{"compound": "ZrOTe", "space_group": "P4/nmm", "method": "MN15", "calculated minimum vertical band gap [eV]": 3.100}
{"compound": "GaIrTiSr", "space_group": "F-43m", "method": "HSE06", "calculated minimum vertical band gap [eV]": 1.569}
{"compound": "ZnBeS2", "space_group": "P-4m2", "system": "+3% uniaxial strain along [001], other dimensions held", "method": "HSE06", "calculated minimum vertical band gap [eV]": 4.297}
{"compound": "CdLiKSe2", "space_group": "P3m1", "method": "HSEsol", "calculated minimum vertical band gap [eV]": 1.915}
{"compound": "ZnSnF6", "space_group": "P312", "method": "HSE06", "calculated minimum vertical band gap [eV]": 6.510}
{"compound": "Mo2S2SeTe", "space_group": "Cm", "system": "+1% biaxial strain in the (100) plane", "method": "HSEsol", "calculated minimum vertical band gap [eV]": 1.680}
{"compound": "Al4PbSb4S", "space_group": "R3m", "method": "HSE06", "calculated minimum vertical band gap [eV]": 1.374}
{"compound": "InScGaN3", "space_group": "P2/m", "method": "r2SCAN", "calculated minimum vertical band gap [eV]": 0.967}
{"compound": "Cs3F2Br", "space_group": "P-3m1", "system": "-4.5% biaxial strain in the (10-10) plane", "method": "HSE06", "calculated minimum vertical band gap [eV]": 5.571}
{"compound": "Ca3AsBrCl2", "space_group": "P4/mmm", "system": "on the lattice of Ca3SbBrCl2", "method": "HSE06", "calculated minimum vertical band gap [eV]": 2.820}
{"compound": "TlK2Cl3", "space_group": "Immm", "system": "+1.5% biaxial strain in the (100) plane", "method": "HSE06", "calculated minimum vertical band gap [eV]": 4.945, "E(ε) − E(0) [meV atom⁻¹]": 1.384, "average in-plane normal stress (+ tensile, − compressive) [GPa]": 0.440}
{"compound": "AlGa3PAs3", "space_group": "Amm2", "system": "+1.5% biaxial strain in the (001) plane", "method": "HSE06", "calculated minimum vertical band gap [eV]": 1.531, "E(ε) − E(0) [meV atom⁻¹]": 3.914, "average in-plane normal stress (+ tensile, − compressive) [GPa]": 1.842}